First-principles data

the dissociation of [AsO(OH)$_{2}$]⁻ into [AsO$_{2}$(OH)]²⁻ and H⁺ in water was studied in LC-ωPBE-D3(BJ)/SMD//B3LYP-D4 with no outer waters and a literature proton hydration energy (remark: the same calculation in ωB97M-V/SMD missed its lab check; the method's mean absolute error on like measurements is 4.1 log units), where its pKa (25 °C) equals 24.7.
[Sr(OH)(H$_{2}$O)$_{7}$]⁺(aq) = [Sr(OH)$_{2}$(H$_{2}$O)$_{6}$](aq) + H⁺(aq) was studied in PBE0-D3(BJ)/SMD//B3LYP-D4 with no outer waters and a literature proton hydration energy (remark: the same calculation in ωB97M-V/SMD missed its lab check; the method's mean absolute error on like measurements is 4.1 log units), where its pKa (25 °C) equals 18.2.
the aqueous equilibrium [WOF3(OH)(H2O)] ⇌ [WO2F3(H2O)]⁻ + H⁺ was studied in r²SCAN-D4/SMD//B3LYP-D4 with 12 explicit outer waters (remark: the same calculation in ωB97M-V/SMD missed its lab check; the method's mean absolute error on like measurements is 2.6 log units), where its pKa (25 °C) equals -0.3.
Within PBE0-D3(BJ)/SMD//B3LYP-D4 with 12 explicit outer waters, the aqueous equilibrium [La(H2O)9]³⁺ ⇌ [La(OH)(H2O)7]²⁺ + H2O + H⁺ (remark: the same calculation in ωB97M-V/SMD missed its lab check; the method's mean absolute error on like measurements is 2.2 log units) is found to have a pKa (25 °C) of 6.7.
Within DLPNO-CCSD(T)/CBS//B3LYP-D4 plus ωB97M-V/SMD solvation with no outer waters and a literature proton hydration energy, the aqueous equilibrium [RuO4] + H2O ⇌ [RuO4(OH)]⁻ + H⁺ (remark: the same calculation in ωB97M-V/SMD missed its lab check; the method's mean absolute error on like measurements is 4.4 log units; a large T1 diagnostic) is found to have a pKa (25 °C) of 23.2.
[Mg(HO$_{2}$)(H$_{2}$O)$_{5}$]⁺(aq) = [Mg(HO$_{2}$)(OH)(H$_{2}$O)$_{4}$](aq) + H⁺(aq) (ligand, in any protonation state: peroxide) was studied in ωB97M-V/SMD//B3LYP-D4 with 12 explicit outer waters (remark: this method missed its lab check; the method's mean absolute error on like measurements is 1.6 log units), where its pKa (25 °C) equals 11.0 and its standard reaction free energy ΔG° at 25 °C equals 62.6 kJ/mol.
Within ωB97M-V/SMD//B3LYP-D4 with 12 explicit outer waters plus a DLPNO-CCSD(T) correction found without them, the aqueous equilibrium C3H8NO2S⁺ ⇌ C3H7NO2S + H⁺ (ligand, in any protonation state: L-cysteinate) (remark: the method's mean absolute error on like measurements is 1.0 log units) is found to have a pKa (25 °C) of 1.9.
[Cr(HO$_{2}$)(H$_{2}$O)$_{5}$]²⁺(aq) ⇌ [Cr(HO$_{2}$)(OH)(H$_{2}$O)$_{4}$]⁺(aq) + H⁺(aq) (ligand, in any protonation state: peroxide) was studied in r²SCAN-D4/SMD//B3LYP-D4 with 12 explicit outer waters (remark: the same calculation in ωB97M-V/SMD missed its lab check; the method's mean absolute error on like measurements is 2.6 log units), where its pKa (25 °C) equals -0.1.